{"compound": "triclinic KCoO₂", "space_group": "P1", "system": "(011) face", "method": "DFT-r2SCAN", "remark": "may be polar", "surface energy σ [J/m^2]": 0.40}
{"compound": "WFe2", "space_group": "P63/mmc", "system": "(20-21) surface", "method": "DFT-r2SCAN", "surface energy σ [J/m^2]": 2.97}